Calculated properties

1. pristine α-Al₂O₃(0001), surface Al atom (bonded to 3 O, and to Cl of the adsorbate; 0.5 Å above the adsorbate-free surface's top heavy atom) beside reacted WOCl4 (split into Cl2OW (on Al and O) and 2 × Cl (on Al)), θ = 0.73 nm⁻²: r2SCAN on r2SCAN+rVV10 geometries (remark: other products may be lower) Bader charge of Al (ground state) 2.47 e, Bader charge of Al (with the core hole, counting its charge) 2.90 e
2. AlN(0001) with a 3:4 ratio of adsorbed F to top-layer Al, surface Al atom (bonded to 3 N, and to Cl of the adsorbate; 1.7 Å below the adsorbate-free surface's top heavy atom) beside intact adsorbed HCl, θ = 1.00 nm⁻²: r2SCAN on r2SCAN+rVV10 geometries (remark: the slab has an unscreened polarization field; at best metastable, as a reacted form is lower; a bond of the surface opens) Bader charge of Al (ground state) 2.40 e, Bader charge of Al (with the core hole, counting its charge) 2.63 e